Simulation summary

Formula, System, Theory, Remark, Adsorbate binding energy Eb (more negative = stronger binding) [eV]
NH₂ adsorbed on low-quartz SiO₂(101̄0) with 7.6 vicinal silanols per nm², molecularly adsorbed at 0.76 per nm², rev-vdW-DF2//r2SCAN+rVV10, the same calculation in r2SCAN+rVV10 missed its lab check, -0.53